Calculated properties

Within GW (G0W0 from r²SCAN), BeCN2 (space group Cmc21) is found to have a computed energy band gap of 2.4 eV.

monoclinic Zn3Te4 (space group C2/c, No. 15) was studied in r²SCAN+rVV10, where its E_f equals -0.4 eV/atom.